At the r2SCAN+rVV10 level, the etch step (*N)2GeF2 + H2O(g) → (*N)GeF2(OH) + *NH (H2O breaking the Ge-N back bond; once the site has reacted with 1 HF; Ge in place of the reacting Si atom; the site also has a dative bond to *NH2) on β-Si3N4(0001) with surface group densities of 6.0 nm⁻² for NH2 and 6.0 nm⁻² for NH (simulation box with 1.50 nm² in-plane area) shows a highest occupied level of the slab (before the step, relative to vacuum) of -4.73 eV, a lowest unoccupied level of the slab (before the step, relative to vacuum) of -0.80 eV and a change in the cell's outward dipole (at the transition state, from the surface before the step) of -0.06 e Å.
According to r2SCAN+rVV10, initially bare Si(100), with buckled dimers (p(2×2)), after adsorbing 10.2 Br per nm² (1.18 nm² cell) (remark: a rebuilt layer, which a real surface needn't reach; this method missed its lab check on level shifts) has a highest occupied level of the slab (relative to vacuum) of -6.16 eV and a lowest unoccupied level of the slab (relative to vacuum) of -4.57 eV.
According to r2SCAN+rVV10, the etch step (*O)2SiF2 + HCl(g) → (*O)SiClF2 + *OH (HCl breaking the Si-O back bond) on a-SiO2 (4.1 F/nm²) (attack on the 1.61 Å bond of the Si with pre-reaction bonds to F (1.56, 1.58 Å) and O (1.60, 1.61 Å), in a cell of 1.45 nm²) (remark: one edge is a state of the slab's back; one patch of a glass that a learned potential made; one site of one small amorphous model; the surface is metastable, as it has a lower form) has a highest occupied level of the slab (before the step, relative to vacuum) of -8.84 eV and a lowest unoccupied level of the slab (before the step, relative to vacuum) of -2.35 eV.
According to r2SCAN+rVV10, a full inhibitor layer of imidazole (bound by imidazole → imidazole*) on amorphous Al2O3 with 7.2×10¹⁴ OH/cm² (1.11 nm² supercell, coverage of 1.8 molecules/nm²) (remark: one more molecule would fit; one patch of a glass that a learned potential made; the slab has a lower form) has a highest occupied level of the slab (relative to vacuum) of -4.85 eV and a lowest unoccupied level of the slab (relative to vacuum) of -0.35 eV.
According to r2SCAN+rVV10, the reaction GaCl(g) → GaCl* (adsorption of a growth species) on clean AlN(11-20) (1.07 nm² cell) (remark: its k-points omit Γ, so the gap may be too wide) has a highest occupied level of the slab (before adsorption, relative to vacuum) of -6.07 eV, a lowest unoccupied level of the slab (before adsorption, relative to vacuum) of -2.03 eV, a highest occupied level of the slab (with the molecule adsorbed, relative to vacuum) of -5.80 eV and a lowest unoccupied level of the slab (with the molecule adsorbed, relative to vacuum) of -2.89 eV.
According to r2SCAN+rVV10, the etch step (*Si)Ge(OH)3 + H2O(g) → *SiH + Ge(OH)4(g) (H2O breaking the last Ge-Si back bond; once the site has reacted with 2 H2O) on H/Si0.5Ge0.5(100)-(2×1) at a coverage of one H on each dimer atom (initial d(Ge-O) = 1.78, 1.79, 1.80 Å and d(Ge-Si) = 2.39 Å at the reacting Ge, 2.39 Å bond broken, cell area 1.22 nm²) (remark: its k-points omit Γ, so the gap may be too wide; may include the relief of strain in an etched pit; one random arrangement of the alloy) has a highest occupied level of the slab (after the step, with any gaseous product gone, relative to vacuum) of -5.07 eV and a lowest unoccupied level of the slab (after the step, with any gaseous product gone, relative to vacuum) of -3.26 eV.
At the r2SCAN+rVV10 level, F/Ge(100), coverage 6.3 F nm⁻², adsorbed on the clean p(2×2) buckled-dimer reconstruction (periodic surface cell, 1.28 nm² in area) (remark: this method missed its lab check on level shifts) shows a highest occupied level of the slab (relative to vacuum) of -7.23 eV and a lowest unoccupied level of the slab (relative to vacuum) of -5.91 eV.
At the HSE06//r2SCAN+rVV10 level, fluorinated HfO2(001) (monoclinic), 7.6 bridging F nm⁻², after adsorption of 1.9 HF nm⁻² (periodic surface cell, 1.05 nm² in area) (remark: the starting surface has a lower form) shows a highest occupied level of the slab (relative to vacuum) of -9.06 eV and a lowest unoccupied level of the slab (relative to vacuum) of -3.17 eV.
At the r2SCAN+rVV10 level, an inhibitor layer of aniline (bound by aniline + OH* → C6H6N* + H2O) on hydroxylated hexagonal La2O3(0001), with 10.0 OH per nm² (1.20 nm² cell, 0.8 molecules per nm²) (remark: sensitive to the site; the slab has a lower form) shows a highest occupied level of the slab (relative to vacuum) of -4.57 eV and a lowest unoccupied level of the slab (relative to vacuum) of -1.21 eV.
At the r2SCAN+rVV10 level, a full inhibitor layer of butanethiol (bound by BuSH + OH* → C4H9S* + H2O) on hydroxylated wurtzite ZnO(0001), with 5.6 bridging OH per nm² (1.44 nm² cell, 5.5 molecules per nm²) shows a highest occupied level of the slab (relative to vacuum) of -5.04 eV and a lowest unoccupied level of the slab (relative to vacuum) of -3.34 eV.
At the r2SCAN+rVV10 level, a full inhibitor layer of acetylacetone (enol) (bound by Hacac + OH* → C5H7O2* + H2O) on wurtzite CoO(0001) with 5.7 bridging OH per nm² (a model of native cobalt oxide) (1.40 nm² supercell, coverage of 2.8 molecules/nm²) shows a highest occupied level of the slab (relative to vacuum) of -2.84 eV and a lowest unoccupied level of the slab (relative to vacuum) of -1.88 eV.
At the HSE06//r2SCAN+rVV10 level, Cl-substituted m-ZrO2(-111), initially bare, with 6.8 O per nm² removed and 2 Cl added for each (periodic surface cell, 1.33 nm² in area) (remark: a rebuilt layer, which a real surface needn't reach) shows a highest occupied level of the slab (relative to vacuum) of -8.60 eV and a lowest unoccupied level of the slab (relative to vacuum) of -4.21 eV.